Calculated properties

formula; case; method; remark; vertical ionization energy [eV]; adiabatic ionization energy (rearranged cation) [eV]; vertical EA [eV]; electron affinity (adiabatic) [eV]; anion vertical electron detachment energy (VEDE) [eV]
gaseous WHF5; name: pentafluorohydridotungsten; B2GP-PLYP-D3(BJ)//ωB97X-D3(BJ); not checked against measurements; 12.79; 8.95; 2.11; 3.04; 3.58